At the r2SCAN meta-GGA level, a Ga atom (neighbours O at 1.84, 1.86, 1.86 and 1.89 Å; nearest metal Ga at 3.22 Å; 2.24 Å from the defect) at interstitial H (charge +1; as a hydroxyl; nearest metals Ga at 2.2 Å, Ga at 2.4 Å, Ga at 2.5 Å, In at 2.9 Å and Ga at 3.3 Å) in a-In-Ga-O (cation ratio In:Ga = 1:2) (remark: not checked against measurements; a learned potential made the glass; without the cell's charged background, about 0.2 eV higher per unit of positive charge; with the core hole its sign may differ) shows a Ga 1s BE shift (initial state only) vs. mean Ga BE of the defect-free film of 0.14 eV and a ΔEB(Ga 1s, initial state) with respect to the same site in the defect-free cell of 0.52 eV. At the r2SCAN meta-GGA level, a Ga atom (bonded to 4 O; to 5 O without the defect; 2.44 Å from the defect) at an O vacancy holding two H (charge 0; as two H on metals; the missing O was bonded to 3 Ga; nearest metals Ga at 1.9 Å, Ga at 2.1 Å, Ga at 2.6 Å, Ga at 3.0 Å and Ga at 3.4 Å) in a-Ga-Zn-O (cation ratio Ga:Zn = 5:1) (remark: not checked against measurements; a learned potential made the glass; with the core hole its sign may differ) shows a Ga 1s BE shift (initial state only) vs. mean Ga BE of the defect-free film of -0.19 eV and a ΔEB(Ga 1s, initial state) with respect to the same site in the defect-free cell of 0.28 eV. According to r2SCAN meta-GGA, a Ga atom (bonded to 4 O; 3.49 Å from the defect) at an O vacancy (charge 0; the missing O was bonded to 3 Ga; nearest metals Ga at 1.4 Å, Ga at 1.8 Å, Ga at 2.2 Å, Ga at 3.4 Å and Ga at 3.4 Å) in a-In-Ga-O (cation ratio In:Ga = 1:5) (remark: not checked against measurements; a learned potential made the glass; with the core hole its sign may differ) has a Ga 1s BE shift (initial state only) vs. mean Ga BE of the defect-free film of 0.37 eV and a ΔEB(Ga 1s, initial state) with respect to the same site in the defect-free cell of 0.54 eV.